| Crystal | Symmetry | Method | Result |
|---|---|---|---|
| BaGeTeO6 | P-6c2, hexagonal | HSE06 | theoretical least direct gap 5.30 eV |
| Hg3Cu2S4 | C2/c, monoclinic | HSE06 | theoretical least direct gap 0.74 eV; theoretical band gap with spin-orbit coupling 0.76 eV |